DFT results

single gas-phase pair of neutral Ni and Rh atoms, unrestricted formalism, lowest electronic state obtained by scalar-relativistic r2SCAN → net unpaired electron count at an internuclear distance of 0.7 Å 3, net unpaired electron count at an internuclear distance of 0.8 Å 3, net unpaired electron count at an internuclear distance of 0.9 Å 3, net unpaired electron count at an internuclear distance of 1 Å 3, net unpaired electron count at an internuclear distance of 1.1 Å 3, net unpaired electron count at an internuclear distance of 1.2 Å 1
non-crystalline Al₂O₃ with 7.2 surface OH groups per square nanometer, full inhibitor layer of 2,2,6,6-tetramethyl-3,5-heptanedione (enol) (bound by Hthd + OH* → C11H19O2* + H2O), 1.11 nm² supercell, coverage of 1.8 molecules/nm² by ωB97M-V//r2SCAN+rVV10 (remark: r2SCAN+rVV10 missed its lab check on layers' densities and losses; one patch of a glass that a learned potential made; the slab has a lower form) → layer-averaged reaction energy per molecule -1.02 eV, reaction energy for reinstating the most weakly bound molecule in the layer -0.99 eV